Simulation summary

| Formula | Symmetry | Theory | Highest zone-centre phonon wavenumber with the longitudinal-optical (LO) correction [1/cm] |
|---|---|---|---|
| Y3MnO7 | C2221 | r2SCAN, with HSE06's ε∞ | 711 |